DFT results

According to r2SCAN meta-GGA, Cl at the Σ3 (112)[1-10] symmetric tilt grain boundary of bcc Mo (A = 0.73 nm² per solute) (remark: only its sign was checked against measurements) has a Rice-Wang change in the work of separation per solute atom (negative if embrittling) (solute at its most stable site on either fracture surface) of -6.02 eV and a change in the work of separation per area (solute at its most stable site on either fracture surface) of -1.32 J/m².
At the r2SCAN meta-GGA level, silicon atom replacing aluminum at the Σ3 [1-10](112) symmetric tilt grain boundary in NiAl of CsCl type (A = 0.80 nm² per solute) (remark: not checked against measurements) shows a Rice-Wang change in the work of separation per solute atom (negative if embrittling) (solute at its most stable site on either fracture surface) of -0.36 eV, a change in the work of separation per area (solute at its most stable site on either fracture surface) of -0.07 J/m² and a free-surface segregation energy from a substitutional site in bulk NiAl (negative if bound) (solute at its most stable site on either fracture surface) of -0.45 eV.
According to RPBE, Ti impurity at the fcc-Cu Σ13(320)[001] STGB (A = 0.69 nm² per solute) (remark: only its sign in r2SCAN was checked against measurements) has a Rice-Wang change in the work of separation per solute atom (negative if embrittling) (solute at its most stable site on either fracture surface) of 0.21 eV.
According to RPBE, tungsten atom replacing iridium at the Σ3 [1-10](111) symmetric tilt grain boundary in IrAl of CsCl type (A = 0.62 nm² per solute) (remark: not checked against measurements; the fracture surfaces are metastable) has a Rice-Wang change in the work of separation per solute atom (negative if embrittling) (solute left where the cleavage finds it) of 0.48 eV.